At the a collision-limit estimate on r2SCAN-D4//PBE0-D3(BJ) level, the gas-phase reaction WCl5(AsH3) → WCl5 + AsH3 (remark: not checked against measurements; spin-orbit coupling is treated only roughly) shows a log10(k∞,max/s⁻¹) at 200 °C of 12.3 and a log10(k∞,max/s⁻¹) at 300 °C of 13.1.

At the a collision-limit estimate on ωB97M-V//PBE0-D3(BJ) level, the gas-phase reaction Ti(NHMe)4 → Ti(NHMe)3 + NHMe (remark: not checked against measurements; unsure, as CCSD(T) disagrees) shows a log10(k∞,max/s⁻¹) at 200 °C of -17.1, a log10(k∞,max/s⁻¹) at 300 °C of -10.8 and a log10(k∞,max/s⁻¹) at 400 °C of -6.5.

According to a collision-limit estimate on ωB97M-V//PBE0-D3(BJ), the gas-phase reaction WOCl4 → WOCl3 + Cl (remark: not checked against measurements) has a log10(k∞,max/s⁻¹) at 200 °C of -11.5, a log10(k∞,max/s⁻¹) at 300 °C of -6.4 and a log10(k∞,max/s⁻¹) at 400 °C of -2.8.

At the a collision-limit estimate on CCSD(T)//PBE0-D3(BJ) level, the gas-phase reaction Ta(allyl)Cl4 → TaCl4 + allyl (remark: not checked against measurements; the program warned about an electronic state) shows a log10(k∞,max/s⁻¹) at 200 °C of -1.4, a log10(k∞,max/s⁻¹) at 300 °C of 2.2 and a log10(k∞,max/s⁻¹) at 400 °C of 4.6.

According to a collision-limit estimate on r2SCAN-D4//PBE0-D3(BJ), the gas-phase reaction In(NHtBu)3 → In(NHtBu)2 + NHtBu (remark: not checked against measurements) has a log10(k∞,max/s⁻¹) at 200 °C of -5.9, a log10(k∞,max/s⁻¹) at 300 °C of -1.2 and a log10(k∞,max/s⁻¹) at 400 °C of 2.0.

According to a collision-limit estimate on r2SCAN-D4//PBE0-D3(BJ), the gas-phase reaction GeMe3(hfac) → GeMe3 + hfac (hfac: hexafluoroacetylacetonato) (remark: not checked against measurements) has a log10(k∞,max/s⁻¹) at 200 °C of -18.8, a log10(k∞,max/s⁻¹) at 300 °C of -11.9 and a log10(k∞,max/s⁻¹) at 400 °C of -7.1.

At the a collision-limit estimate on ωB97M-V//PBE0-D3(BJ) level, the gas-phase reaction TaMe3 → TaMe2 + Me (remark: not checked against measurements; spin-contaminated; a ground state's spin is unsure) shows a log10(k∞,max/s⁻¹) at 200 °C of -16.8, a log10(k∞,max/s⁻¹) at 300 °C of -10.9 and a log10(k∞,max/s⁻¹) at 400 °C of -6.7.

According to a collision-limit estimate on ωB97M-V//PBE0-D3(BJ), the gas-phase reaction WF4(OH)2 → WF3(OH)2 + F (remark: not checked against measurements) has a log10(k∞,max/s⁻¹) at 200 °C of -31.7, a log10(k∞,max/s⁻¹) at 300 °C of -23.2 and a log10(k∞,max/s⁻¹) at 400 °C of -17.3.

At the a collision-limit estimate on ωB97M(2)//PBE0-D3(BJ) level, the gas-phase reaction InF3 → InF2 + F (remark: not checked against measurements) shows a log10(k∞,max/s⁻¹) at 200 °C of -29.5, a log10(k∞,max/s⁻¹) at 300 °C of -21.3 and a log10(k∞,max/s⁻¹) at 400 °C of -15.6.

At the a collision-limit estimate on ωB97M(2)//PBE0-D3(BJ) level, the gas-phase reaction WF4 → WF3 + F (remark: not checked against measurements) shows a log10(k∞,max/s⁻¹) at 200 °C of -40.7, a log10(k∞,max/s⁻¹) at 300 °C of -30.5 and a log10(k∞,max/s⁻¹) at 400 °C of -23.4.

According to a collision-limit estimate on ωB97M-V//PBE0-D3(BJ), the gas-phase reaction CI → C + I (remark: not checked against measurements) has a log10(k∞,max/s⁻¹) at 200 °C of -12.5, a log10(k∞,max/s⁻¹) at 300 °C of -7.7 and a log10(k∞,max/s⁻¹) at 400 °C of -4.3.

At the a collision-limit estimate on ωB97M-V//PBE0-D3(BJ) level, the gas-phase reaction [WI5]2 → 2 WI5 (remark: not checked against measurements; a ground state's spin is unsure; at the collision or kT/h limit) shows a log10(k∞,max/s⁻¹) at 200 °C of 13.0.

At the a collision-limit estimate on PBE0-D3(BJ) level, the gas-phase reaction Ti(nPr)Cl3 → TiCl3 + nPr (remark: not checked against measurements) shows a log10(k∞,max/s⁻¹) at 200 °C of -2.7, a log10(k∞,max/s⁻¹) at 300 °C of 1.2 and a log10(k∞,max/s⁻¹) at 400 °C of 3.9.

At the a collision-limit estimate on PBE0-D3(BJ) level, the gas-phase reaction NbBr → Nb + Br (remark: not checked against measurements; spin-orbit coupling is treated only roughly) shows a log10(k∞,max/s⁻¹) at 200 °C of -26.1, a log10(k∞,max/s⁻¹) at 300 °C of -19.0 and a log10(k∞,max/s⁻¹) at 400 °C of -14.1.

According to a collision-limit estimate on CCSD(T)//PBE0-D3(BJ), the gas-phase reaction InMe2(NEtMe) → InMe(NEtMe) + Me (remark: not checked against measurements) has a log10(k∞,max/s⁻¹) at 200 °C of -11.6, a log10(k∞,max/s⁻¹) at 300 °C of -6.4 and a log10(k∞,max/s⁻¹) at 400 °C of -2.8.

According to a collision-limit estimate on CCSD(T)//PBE0-D3(BJ), the gas-phase reaction Ge(NH2)2 → Ge(NH2) + NH2 (remark: not checked against measurements) has a log10(k∞,max/s⁻¹) at 200 °C of -20.7, a log10(k∞,max/s⁻¹) at 300 °C of -14.0 and a log10(k∞,max/s⁻¹) at 400 °C of -9.4.